Simulation summary

1. Cd<sub>3</sub>ZnSe<sub>3</sub>Te (Cm), (010) facet, 6.4 Å thick film: r2SCAN surface energy 0.30 J/m2
2. Sc<sub>2</sub>CoGa (Fm-3m), (110) facet, 9.0 Å thick film: r2SCAN (remark: not the ground state; doubtful: it includes the strain energy of another functional's geometry) surface energy 1.59 J/m2
3. HfTa<sub>5</sub>Mo<sub>4</sub> (P4/mmm), (110) facet, 4.5 Å thick film: HSE06 (remark: doubtful: it includes the strain energy of another functional's geometry) surface energy 2.69 J/m2
4. GdFe<sub>2</sub>B<sub>2</sub> (I4/mmm), (100) facet, 5.4 Å thick film: PBEsol surface energy 2.83 J/m2
5. VPd (Pnma), (100) surface, 4.6 Å film: MEAM (force field) surface energy 2.19 J/m2
6. Fe<sub>3</sub>Pt<sub>2</sub> (I4/mmm), (101) facet, 7.9 Å thick film: r2SCAN surface energy 2.22 J/m2
7. HgTl<sub>4</sub>S<sub>2</sub> (P-1), (100) facet, 11.6 Å thick film: vdW-DF-C09 (remark: doubtful: it includes the strain energy of another functional's geometry) surface energy 0.35 J/m2
8. Cu<sub>2</sub>SbTe<sub>3</sub> (Cc), (010) facet, 14.7 Å thick film: HSE06 (remark: doubtful: it includes the strain energy of another functional's geometry) surface energy 0.05 J/m2
9. La<sub>3</sub>AgAl<sub>3</sub>Ge<sub>2</sub> (P-62m), (10-10) facet, 6.3 Å thick film: PBEsol surface energy 1.07 J/m2
10. Cs<sub>2</sub>TeCl<sub>4</sub>Br<sub>2</sub> (I4/mmm), (101) facet, 12.2 Å thick film: rev-vdW-DF2 surface energy 0.15 J/m2
11. ScNb2O6 (P21/c), (001) surface, 11.3 Å film: MS-B86bl (remark: doubtful: it includes the strain energy of another functional's geometry) surface energy 0.58 J/m2
12. Ta<sub>8</sub>Pt (Fmmm), (001) facet, 13.6 Å thick film: r2SCAN surface energy 2.95 J/m2